Calculated properties

formula; case; theory; energy of mixing from HfZrS2Se2 and HfZrS2Te2 as such sheets [meV/atom]
Hf₂Zr₂S₄TeSe₃; 2D sheet; PET-MAD-S 1.6 (machine-learned potential); -0.798